## zinc-blende GaAs [F-43m], Ga on As's site next to Mg on Ga's site, in its lowest form at each charge
DD-r²SCAN results
transition level above valence band (0/-1): 0.28 eV
pressure coefficient of the transition level's height above the valence band (0/-1): -8 meV/GPa
pressure coefficient of the transition level's depth below the conduction band (0/-1): 122 meV/GPa

## rhombohedral Bi2Se3 [R-3m], interstitial Au
DD-RSH-CAM + a hydrogenic model with r²SCAN's band mass results
remark: a lower state may be missing; spin-orbit coupling matters here, and is left out; less sure for a partly filled d or f shell; this method missed its lab check
transition level above valence band (+1/0): 0.75 eV
transition level below conduction band (+1/0): 0.00 eV

## monoclinic hafnium dioxide [P2$_1$/c, No. 14], N$_{O}$–V$_{O}$, on the O site with 3 Hf neighbours at a mean 2.08 Å and the O site with 3 Hf neighbours at a mean 2.08 Å, net spin 0 μB at charge +3 and 1 μB at charge +2, in a metastable form at charge +2
HISS results
remark: one charge is never the lowest (negative U); this method missed its lab check
transition level above valence band (+3/+2): 4.33 eV
transition level below conduction band (+3/+2): 2.24 eV

## vacancy on an inner site of S in free-standing monolayer TiS3
rev-vdW-DF2 results
remark: a shallow level, mostly set by the cell's size; depends on the cell's size; the same atoms are lower as another defect; such values missed their lab check
transition level above valence band (+1/0): 0.02 eV
transition level below conduction band (+1/0): 0.28 eV

## hexagonal lanthanum(III) oxide [P-3m1, No. 164], In$_{La}$
r²SCAN with HSE06 band edges results
remark: r2SCAN misplaces the host's 4f levels; the carriers may be the host's own; a charge may not be stable; the host's gap may be too narrow; the carriers probably lie mostly on the host's atoms
transition level above valence band (+2/0): 1.08 eV
transition level below conduction band (+2/0): 4.21 eV

## wurtzite beryllia, Au$_{Be}$
DD-RSH-CAM results
remark: spin-orbit coupling matters here, and is left out; less sure for a partly filled d or f shell; the host's gap may be too wide; this method missed its lab check
transition level above valence band (+2/+1): 2.02 eV
transition level below conduction band (+2/+1): 9.65 eV
transition level above valence band (+1/0): 3.73 eV
transition level below conduction band (+1/0): 7.94 eV
transition level above valence band (0/-1): 4.64 eV
transition level below conduction band (0/-1): 7.02 eV

## alpha-quartz silicon dioxide, V$_{Si}$–H$_{i}$, net spin 1 μB at charge -2 and 0 μB at charge -3, in a metastable form at charge -2
HSE06 hybrid DFT results
remark: one charge is never the lowest (negative U); an unsure charge correction
transition level above valence band (-2/-3): 4.20 eV
transition level below conduction band (-2/-3): 3.63 eV

## α-aluminium oxide [R-3c, No. 167], C$_{Al}$–Y$_{Al}$, in its lowest form at each charge
DD-r²SCAN results
remark: not checked against measurements
transition level above valence band (+1/0): 5.59 eV
pressure coefficient of the transition level's height above the valence band (+1/0): -10 meV/GPa
pressure coefficient of the transition level's depth below the conduction band (+1/0): 60 meV/GPa

## ordered Hf$_{0.5}$Zr$_{0.5}$O$_2$ [Cmmm, No. 65], Re$_{Hf}$
DD-RSH-CAM results
remark: spin-orbit coupling matters here, and is left out; less sure for a partly filled d or f shell
transition level above valence band (+3/+2): 2.10 eV
transition level below conduction band (+3/+2): 4.42 eV
transition level above valence band (+2/+1): 2.61 eV
transition level below conduction band (+2/+1): 3.91 eV
transition level above valence band (+1/0): 2.96 eV
transition level below conduction band (+1/0): 3.56 eV

## MgAl2O4 spinel [Fd-3m], Pd on Al's site
DD-RSH-CAM results
remark: less sure for a partly filled d or f shell; the host's gap may be too wide
transition level above valence band (-2/-3): 8.22 eV
transition level below conduction band (-2/-3): 1.02 eV

## 4H-SiC [P63mc], Ge on Si's site next to a vacancy of Si, on the hexagonal site of Si and the hexagonal site of Si, net spin 3 μB at charge -1 and 2 μB at charge -2, in a metastable form at charge -2
r2SCAN meta-GGA results
remark: the spin is unsure; the pair isn't bound at some charges; this method missed its lab check
transition level above valence band (-1/-2): 2.06 eV
transition level below conduction band (-1/-2): 0.55 eV

## rutile GeO2 [P42/mnm], Hg on Ge's site, net spin 2 μB at charge 0 and 1 μB at charge -1
DD-r²SCAN results
transition level above valence band (0/-1): 2.20 eV
transition level below conduction band (0/-1): 2.80 eV

## m-zirconium oxide, Pd$_{Zr}$, net spin 1 μB at charge -1 and 0 μB at charge -2, in a metastable form at charge -2
HISS results
remark: a lower electronic state was found; this method missed its lab check
transition level above valence band (-1/-2): 3.63 eV
transition level below conduction band (-1/-2): 2.51 eV

## rutile stannic oxide [P4$_2$/mnm, No. 136], Ir$_{Sn}$, in its lowest form at each charge
r2SCAN meta-GGA results
remark: one charge would lose its carrier to a band; not checked against measurements
transition level above valence band (+2/+1): -0.20 eV
pressure coefficient of the transition level's height above the valence band (+2/+1): -1 meV/GPa
pressure coefficient of the transition level's depth below the conduction band (+2/+1): 54 meV/GPa

## c-boron nitride, S$_{N}$–Si$_{B}$, in its lowest form at each charge
r2SCAN meta-GGA results
remark: the pair may not be bound; not checked against measurements
transition level above valence band (+1/0): 4.15 eV
pressure coefficient of the transition level's height above the valence band (+1/0): 13 meV/GPa
pressure coefficient of the transition level's depth below the conduction band (+1/0): -10 meV/GPa

## zinc-blende Si$_{0.5}$Ge$_{0.5}$ [F-43m, No. 216], B$_{Si}$–V$_{Si}$, an ordered alloy, net spin 1 μB at charge 0 and 2 μB at charge -1
DD-r²SCAN results
remark: the spin is unsure
transition level above valence band (0/-1): 0.35 eV
transition level below conduction band (0/-1): 0.74 eV

## C-type yttrium(III) oxide, vanadium atom occupying an Y lattice site, on the Y site with 6 O neighbours at a mean 2.28 Å, net spin 0 μB at charge +2 and 1 μB at charge +1
HSE06 hybrid DFT results
transition level above valence band (+2/+1): 1.99 eV
transition level below conduction band (+2/+1): 3.67 eV

## ordered Sc$_{0.125}$Al$_{0.875}$N [Cm, No. 8], Ag$_{i}$, an ordered alloy
r²SCAN with HSE06 band edges results
remark: a lower state may be missing; less sure for a partly filled d or f shell; a charge may not be stable; an unsure finite-size correction; the carriers may be the host's own; the host's gap may be too narrow
transition level above valence band (+3/+2): 0.20 eV
transition level below conduction band (+3/+2): 5.15 eV

## β-Ga2O3 [C2/m], Ca on Ga's site next to interstitial H, in its lowest form at each charge
DD-r²SCAN results
remark: not checked against measurements
transition level above valence band (+1/0): 1.23 eV
pressure coefficient of the transition level's height above the valence band (+1/0): -6 meV/GPa
pressure coefficient of the transition level's depth below the conduction band (+1/0): 51 meV/GPa

## ordered Mg$_{0.25}$Zn$_{0.75}$Se [P-43m, No. 215], C$_{Se}$, an ordered alloy
HSE06 hybrid DFT results
remark: the host's gap may be too narrow
transition level above valence band (-1/-2): 1.90 eV
transition level below conduction band (-1/-2): 0.74 eV

## Al2SbAs [P-4m2], Cu on Al's site, an ordered alloy
HSE06 hybrid DFT results
remark: spin-orbit coupling matters here, and is left out; less sure for a partly filled d or f shell; this method missed its lab check
transition level above valence band (0/-1): 0.37 eV
transition level below conduction band (0/-1): 0.97 eV
transition level above valence band (-1/-2): 0.97 eV
transition level below conduction band (-1/-2): 0.37 eV

## In-for-Se substitution in a freestanding 1T-phase PtSe$_2$ monolayer
dielectric-dependent range-separated hybrid r²SCAN results
remark: such values missed their lab check
transition level above valence band (+1/0): 0.69 eV
transition level below conduction band (+1/0): 1.78 eV
transition level relative to the vacuum level (+1/0): -5.75 eV
transition level above valence band (0/-1): 1.60 eV
transition level below conduction band (0/-1): 0.87 eV
transition level relative to the vacuum level (0/-1): -4.84 eV

## Ti adsorbed on free-standing single-layer 2H-MoS$_2$ with 2% biaxial compressive strain
rev-vdW-DF2 results
remark: the same atoms are lower as another defect; such values missed their lab check
transition level above valence band (+1/0): 0.92 eV
transition level below conduction band (+1/0): 0.89 eV
transition level relative to the vacuum level (+1/0): -5.15 eV
transition level above valence band (0/-1): 1.88 eV
transition level below conduction band (0/-1): -0.07 eV
transition level relative to the vacuum level (0/-1): -4.19 eV

## zinc-blende TeZn, K-for-Zn substitution
DD-RSH-CAM results
remark: not converged with the cell's size; spin-orbit coupling matters here, and is left out; a charge may not be stable; this method missed its lab check
transition level above valence band (+1/0): 0.56 eV
transition level below conduction band (+1/0): 2.25 eV